Hg2MgSSe2 [P3m1] / r²SCAN / mass per unit volume 6.253 g/cm^3 / average distance from each atom to its closest neighbor 2.582 Å / a 4.260 Å / c-axis lattice parameter 20.80 Å / ⟨d⟩ from the Mg site to its 4 NNs 2.548 Å
gamma′-Ni3Al [Pm-3m], +1% uniaxial strain along [001] / r²SCAN / mass per unit volume 7.671 g/cm^3 / average distance from each atom to its closest neighbor 2.484 Å / smallest first-neighbour distance of nickel 2.484 Å / d_max from Ni to its first coordination shell 2.501 Å / average transverse strain -0.365 % [experiment: unstrained Ni3Al (Pm-3m): density 7.3 g/cm³]
SnPt3S4Se2Te2 [P1, No. 1] / r2SCAN+D3(BJ) / mass per unit volume 7.742 g/cm^3 / average distance from each atom to its closest neighbor 2.486 Å / a 6.436 Å / lattice constant b 6.603 Å / c-axis lattice parameter 7.478 Å / Pt–neighbour distance averaged over the 6 closest atoms 2.510 Å
Nb4Au [I4/m] / r²SCAN / mass per unit volume 10.54 g/cm^3 / average distance from each atom to its closest neighbor 2.840 Å / a 7.186 Å / c-axis lattice parameter 3.469 Å / Nb–neighbour distance averaged over the 14 closest atoms 3.045 Å